DFT results

When Ga on Mg's site next to Na on Mg's site in MgO (space group Fm-3m) (charge -1, spin 1/2, about C2v symmetry, nucleus: Mg with 6 O at 2.05 to 2.11 Å, 4.24 Å from the atom with the most spin, mean of 2 alike) is calculated with r2SCAN on HSE06 geometries (remark: this charge is never the stable one; the isotropic part lacks core polarization), the isotropic HFCC of magnesium-25 is -7.23 MHz and the axial component b of the ²⁵Mg hyperfine tensor (A_∥ = A_iso + 2b) is -0.33 MHz.